Calculated properties

At the transition-state theory on r2SCAN+rVV10 (no better than guessing on published processes) level, the initial uptake of bis(acetylacetonato)dicarbonylruthenium with no inhibitor on natively oxidised tungsten (modelled by amorphous WO3 with 4.1 OH per square nanometre) against amorphous SiO2 with 4.1 OH per square nanometre (precursor at 10 Pa) (remark: this method missed its lab check on sticking probabilities; first steps on ideal surfaces, not a film's selectivity; one patch of a glass that a learned potential made; the slab has a lower form; this approach missed its lab check on selectivity; uptake on SiO2 is rough; uptake on oxidised W may be too high) shows a log₁₀(r(oxidised W)/r(SiO2)), T = 250 °C of 7.4 and a log₁₀(r(oxidised W)/r(SiO2)), T = 350 °C of 5.5.